| Formula | Space group | Case | Method | Total magnetic moment per cell [μB] | Maximum local spin moment [μB] |
|---|---|---|---|---|---|
| AlNbO4 | F-43m | neutral Al-on-Nb antisite, 24-atom cell | HLE16 | 2 | 0.428 |